DFT results

DFT (r2SCAN) run on tetragonal O2 Ru1 (No. 136), rutile-type, pulled along [110] with all other stress components at zero (remark: run without spin, though a magnetic state lies lower at the highest stress) finished: transverse strain (along [001], at 1% tensile strain) = -0.4 %, transverse strain (along [001], at 2.5% tensile strain) = -0.9 %
DFT (r2SCAN) run on cubic As1 In1 (No. 216), stretched along [100] with all other stress components relaxed to a constant 4 GPa hydrostatic pressure, stress and strain in excess of their hydrostatic values finished: transverse strain (perpendicular to the load and to [010], at 1% tensile strain) = -0.4 %, transverse strain (perpendicular to the load and to [010], at 2.5% tensile strain) = -1.0 %, transverse strain (perpendicular to the load and to [010], at 5% tensile strain) = -1.9 %, transverse strain (perpendicular to the load and to [010], at 7.5% tensile strain) = -2.7 %, transverse strain (perpendicular to the load and to [010], at 10% tensile strain) = -3.5 %, transverse strain (perpendicular to the load and to [010], at 12.5% tensile strain) = -4.2 %
DFT (r2SCAN) run on hexagonal O1 Zn1 (No. 186), wurtzite-type, stretched along [10-11] with transverse and shear stresses relaxed to zero finished: transverse strain (perpendicular to the load and to [-12-10], at 1% tensile strain) = -0.4 %, transverse strain (perpendicular to the load and to [-12-10], at 2.5% tensile strain) = -1.1 %, transverse strain (perpendicular to the load and to [-12-10], at 5% tensile strain) = -2.2 %, transverse strain (perpendicular to the load and to [-12-10], at 7.5% tensile strain) = -3.4 %, transverse strain (perpendicular to the load and to [-12-10], at 10% tensile strain) = -4.7 %, transverse strain (perpendicular to the load and to [-12-10], at 12.5% tensile strain) = -6.1 %
DFT (r2SCAN) run on cubic Rh (No. 225), [110] compression with full transverse and shear relaxation finished: transverse strain (perpendicular to the load and to [001], at 0.8% compressive strain) = 0.1 %, transverse strain (perpendicular to the load and to [001], at 2% compressive strain) = 0.2 %, transverse strain (perpendicular to the load and to [001], at 4% compressive strain) = 0.4 %, transverse strain (perpendicular to the load and to [001], at 6% compressive strain) = 0.5 %, transverse strain (perpendicular to the load and to [001], at 8% compressive strain) = 0.7 %, transverse strain (perpendicular to the load and to [001], at 10% compressive strain) = 0.9 %
DFT-PBEsol run on Co (P63/mmc), under a constant hydrostatic tension of 2 GPa, in tension along [0001], other stresses relaxed, stress and strain counted from the hydrostatic state (remark: past the first instability in PBEsol) finished: transverse strain (along [2-1-10], at 27.5% tensile strain) = -3.2 %, transverse strain (along [2-1-10], at 30% tensile strain) = -3.4 %, transverse strain (along [2-1-10], at 32.5% tensile strain) = -3.5 %
DFT (r2SCAN) run on cubic C1 Hf1 (No. 225), under [111] uniaxial tensile stress (remark: past the first instability in r2SCAN) finished: transverse strain (perpendicular to the load and to [1-10], at 17.5% tensile strain) = -2.3 %, transverse strain (perpendicular to the load and to [1-10], at 20% tensile strain) = -2.6 %, transverse strain (perpendicular to the load and to [1-10], at 22.5% tensile strain) = -2.9 %, transverse strain (perpendicular to the load and to [1-10], at 25% tensile strain) = -3.2 %, transverse strain (perpendicular to the load and to [1-10], at 27.5% tensile strain) = -3.4 %, transverse strain (perpendicular to the load and to [1-10], at 30% tensile strain) = -3.7 %
DFT (r2SCAN) run on SiO2 (P41212), α-cristobalite structure, in tension along [001], other stresses relaxed (remark: past the first instability in r2SCAN) finished: transverse strain (along [100], at 45% tensile strain) = -6.2 %, transverse strain (along [100], at 47.5% tensile strain) = -6.5 %, transverse strain (along [100], at 50% tensile strain) = -6.8 %, transverse strain (along [100], at 51.2% tensile strain) = -6.9 %
DFT (r2SCAN) run on cubic C1 V1 (No. 225), under [100] uniaxial tensile stress (remark: past the first instability in r2SCAN) finished: transverse strain (along [010], at 20% tensile strain) = -2.6 %, transverse strain (along [010], at 22.5% tensile strain) = -2.9 %